DFT results

InZrHf₄ (C2/m, #12) | r2SCAN meta-GGA | mean Bader charge (Hf): 0.16 e | mean Bader charge (Zr): 0.49 e | mean Bader charge (In): -1.13 e
AgPd₃Ca₄ (P4/mmm, #123) | r2SCAN meta-GGA (remark: metallic, and in good metals electrons carry most of the heat) | bulk over shear modulus: 2.21 | longitudinal sound speed: 4.04 km/s | transverse sound speed: 2.15 km/s | mean sound speed: 2.40 km/s | Debye temperature: 254 K | minimum lattice thermal conductivity: 0.58 W/(m K)
FeCuLi₂O₄ (P2/m, #10) | HSE06 hybrid DFT | theoretical least direct gap: 2.02 eV
Al₃Zn₂Ag₆ (R3̄m, #166) | r2SCAN meta-GGA | interband ε2 (0.5 eV): 128 | interband ε2 (0.75 eV): 89 | interband ε2 (1 eV): 67 | interband ε2 (1.25 eV): 34 | interband ε2 (1.5 eV): 25 | interband ε2 (2 eV): 16
Sr₂GeAs₂ (P2₁/c, #14) | r²SCAN+rVV10 | shear modulus: 28.8 GPa | Young's modulus: 70.8 GPa | Poisson ratio: 0.23 | density: 4.82 g/cm³ | hydrostatic bulk modulus: 43.6 GPa | universal anisotropy index: 0.56
MgSrBaSbP (Cmc2₁, #36) | r²SCAN+rVV10 | hole mass (along a): 0.24 m_e | hole mass (along b): 1.5 m_e | hole mass (along c): 1.8 m_e
NbPa₂Na₃N₆ (C2/m, #12) | r2SCAN meta-GGA | distance to the next valence band: 0.04 eV
VGa₂CaO₆ (C2/c, #15) | r²SCAN+U | field gradient Vzz (Ca): 3.56 ×10²¹ V/m² | field gradient's asymmetry (Ca): 0.51 | quadrupole coupling size (Ca): 3.51 MHz | highest NQR line (Ca): 0.731 MHz | field gradient Vzz (Ga): -2.75 ×10²¹ V/m² | field gradient's asymmetry (Ga): 0.41
Zr2NbAu (P4/mmm) | r2SCAN meta-GGA | interband ε2 (3 eV): 12 | interband ε2 (5 eV): 9.9
VCoAsO₆ (P3̄1c, #163) | r²SCAN+U | Curie Weiss temperature: -25 K
Au₅Sr₃ (Cmcm, #63) | r2SCAN meta-GGA | absorption of a small sphere in water (400 to 700 nm): 27 μm²/μm³ | absorption of a small sphere in water (700 to 1350 nm): 8.6 μm²/μm³
C₁₈N₂S₂Br₂F₁₀ (P2₁/c, #14) | r²SCAN+rVV10 | quadrupole coupling size (S): 27.5 MHz | highest NQR line (S): 14.5 MHz | field gradient Vzz (Br): 82.7 ×10²¹ V/m² | field gradient's asymmetry (Br): 0.09 | quadrupole coupling size (Br): 617 MHz | highest NQR line (Br): 309 MHz